Simulation summary

Within HSE06, the (11-20) surface of AuCrTe2 (R-3m) (7.9 Å film) is found to have a net magnetic moment μ of 0.75 μ_B/atom. Within HSE06, ZnLiCo4Ge2 (P4/mmm, No. 123) is found to have a calculated bandgap energy of 0.00 eV.